Compound  Case  Functional  Remark  ¹⁷O NMR quadrupolar coupling parameter C_Q [MHz]
a-InGaZnO₄ (cooling rate 270 K/ps)  O atom (bonded to 2 In and 1 Ga at 1.90 to 2.24 Å), quenched, defect-free, sample ID 4  LAK on r2SCAN geometries  such values missed their lab check; a learned potential made the glass  4.53